Simulation summary

Q: What does HSE give for Lu on Hf's site in monoclinic HfO2 [P21/c] (charge 0, spin 1/2, about C1 symmetry, nucleus: O with 3 Hf at 2.04 to 2.20 Å, 2.69 Å from the atom with the most spin) (remark: a lower, rearranged state exists)?
A: The Fermi contact hyperfine coupling a_iso of ¹⁷O is -11.6 MHz, the anisotropic ¹⁷O hyperfine coupling constant b (A∥ = a + 2b) is -10.9 MHz, the eQV_zz/h at the ¹⁷O nucleus is -1.71 MHz, the nuclear quadrupole coupling asymmetry η is 0.85, the site spin magnetisation (Voronoi-cell integration) is 0.062 electrons and the atomic s spin population ρs (PAW sphere) is 0.002 electrons.

Q: What does RPBE on rescaled r²SCAN geometries give for an added oxygen atom in amorphous W2N (not ZPE-corrected, lowest-energy site of one cell, surrounding W atoms at 2.09, 2.16, 2.22 and 2.25 Å) (remark: not checked against measurements; a site's energy may be too low, if the glass itself settled; a cell of the glass isn't fully settled; a most stable site has a host atom moved to another place, and a lower one may have been missed; a learned potential made the glass)?
A: The solution energy per atom at the most stable site relative to triplet O2 gas is -3.11 eV.

Task: estimate the RPBE//rev-vdW-DF2 result for the reaction MoOCl3* → MoOCl2* + Cl* on Mo(110) precovered with 14.3 Al per nm² (1.12 nm² cell) (remark: it may split as it lands).
Answer: reaction barrier measured from the adsorbed reactant 0.14 eV

Q: What does r²SCAN with semicore states give for an O atom (bonded to 2 In and 2 Ga at 1.85 to 2.34 Å) in amorphous In-Ga oxide (In:Ga = 1:2) (defect-free, quenched sample 6) (remark: such values missed their lab check; a learned potential made the glass)?
A: The electric quadrupole coupling constant C_Q of the O-17 nucleus is 3.01 MHz.

Task: estimate the r²SCAN result for In solute in HfC [#225] (chemical potentials bounded by the elemental phases or spontaneous vacancy formation, competing compounds not considered) (remark: this method missed its lab check; this route is in doubt).
Answer: equilibrium activation energy Q for diffusion via Hf vacancies in the Hf-rich limit, measured from its lowest-energy site 11.93 eV and equilibrium Ea for Hf-vacancy-assisted diffusion from the ground-state site, C-rich 10.45 eV

Task: estimate the r²SCAN with half a core hole result for an O atom (neighbours Ga at 1.87 Å (which has 5 O), In at 2.09 Å (5 O), In at 2.12 Å (5 O); 2.28 Å from the defect) at an O vacancy (charge +2; the missing O was bonded to 2 In and 2 Ga; nearest metals Ga at 2.0 Å, Ga at 2.1 Å, In at 2.4 Å, In at 2.5 Å and Ga at 3.2 Å) in amorphous In-Ga oxide (In:Ga = 1:1) (1 eV broadening, energy scale calibrated to ZnO's measured peak) (remark: not checked against measurements; a learned potential made the glass).
Answer: O K-edge absorption cross section at the 1st of 3 peaks 1.20 Mb, O K-edge XAS peak cross-section (peak 2 of 3) 0.81 Mb and O K-edge absorption cross section at the 3rd of 3 peaks 0.83 Mb

Q: What does rev-vdW-DF2 give for Al(C2H5)Cl adsorbed on Al-terminated Ni2Al3(10-11)?
A: The shortest Al_ads–Al_surf distance is 2.68 Å, the nearest surface Al distance from adsorbate Cl is 2.35 Å, the d_Al–C of the adsorbed species is 1.99 Å, the d_C–H of the adsorbed species is 1.10 Å, the adsorbate C–C bond length is 1.53 Å and the d_Al–Cl of the adsorbed species is 2.41 Å.

Q: What does r²SCAN+rVV10 on rescaled rev-vdW-DF2 geometries give for subsurface interstitial C beneath the ferromagnetic Co(0001) surface (2.1 × 10¹⁴ C atoms/cm², most stable position in the 2.15–4.3 Å depth range) (remark: the same calculation in rev-vdW-DF2 missed its lab check on pure metals)?
A: The E_abs(C) relative to gas-phase CH4 minus 2 H2 (negative = energetically favorable) is 2.45 eV and the energy relative to adsorbed C is -0.08 eV.

Q: What does harmonic transition-state theory on RPBE//rev-vdW-DF2 give for the reaction Pt(CH3)2(cod)* + O* → Pt(cyclo[CH2CH2CHCHCH2CHCHCH])(CH3)2* + OH* on Pt(111) (cod: 1,5-cyclooctadiene) (remark: an adsorbate's ring lies on the surface, and has nearly left its metal)?
A: The common logarithm of the rate constant of the back reaction in s⁻¹ per site, at 300 °C and unit coverages is 1.4.

Task: estimate the ωB97M-V//ωB97X-D3(BJ) result for gaseous Cr(CO)4(CNMe) (name: tetracarbonyl(methyl isocyanide)chromium) (remark: not checked against measurements; the double hybrid and the other functionals disagree).
Answer: vertical EA 1.02 eV

Task: estimate the binary-encounter-Bethe (BEB) theory on G0W0 levels//ωB97X-D3(BJ) result for gaseous LaCl2(NiPr2) (name: dichloro(diisopropylamido)lanthanum) (remark: not checked against measurements).
Answer: Maxwellian electron-impact ionization rate coefficient at Te = 2 eV 1e-15 m³/s, Maxwellian electron-impact ionization rate coefficient at Te = 3 eV 7.7e-15 m³/s, Maxwellian electron-impact ionization rate coefficient at Te = 5 eV 4.8e-14 m³/s and Maxwellian electron-impact ionization rate coefficient at Te = 10 eV 2.4e-13 m³/s

Q: What does optB88-vdW//rev-vdW-DF2 give for the elementary step NH3* + O* → NH2* + OH* on Si/Ti-terminated Ti5Si3(0001) (remark: not checked against measurements; the program warned about an electronic state; an adsorbed atom has sunk below the surface)?
A: The ΔE_rxn (species adsorbed separately) is 0.89 eV.

Task: estimate the r²SCAN+rVV10 result for the W(110) surface carrying 4.7 adsorbed nitrogen atoms per nm², with no termination before adsorption (cell area 0.85 nm²).
Answer: broken back-bond count per simulation cell 0

Task: estimate the rev-vdW-DF2 result for an ordered monolayer of the carboxylic acid C12H25NO2 (R-COOH → RCOO* + ½ H2, R = 11-aminoundecyl) on clean (110) facet of RuAl (remark: not checked against measurements; r2SCAN+rVV10's magnetism here may be an artefact; a small difference, which magnifies errors).
Answer: reaction energy per additional molecule as coverage goes from 3.19 to 3.99 nm⁻² (negative if favourable) -2.8 eV and reaction energy per additional molecule as coverage goes from 3.99 to 5.32 nm⁻² (negative if favourable) -2.5 eV

Task: estimate the harmonic transition-state theory on r²SCAN+rVV10//rev-vdW-DF2 result for dissociation of adsorbed Si2H6 into 2 SiH3* on Si-terminated tetragonal MoSi2(112) precovered with 19.4 Mo atoms nm⁻² (A = 1.24 nm²) (remark: the same calculation in rev-vdW-DF2 missed its lab check on clean surfaces' barriers; the surface itself rearranges; the layer rearranges into a lower form than its reference; an adsorbed state may be short-lived; it may split as it lands; the path may rise further; only an estimate, as no saddle converged; further bonds break past the saddle).
Answer: base-10 logarithm of the forward reaction rate constant in s⁻¹ at 200 °C 10.3, base-10 logarithm of the forward reaction rate constant in s⁻¹ at 300 °C 10.4 and base-10 logarithm of the forward reaction rate constant in s⁻¹ at 400 °C 10.5

Q: What does rev-vdW-DF2 give for atomic H on IrSi(011), Si termination, axis convention b < a < c, precovered by 8.9 I per nm² (A = 1.57 nm²)?
A: The adsorbate net charge from Bader charge analysis is -0.05 e, the change in surface work function after adsorption is -0.02 eV and the highest harmonic wavenumber of the adsorbate is 2141 cm^-1.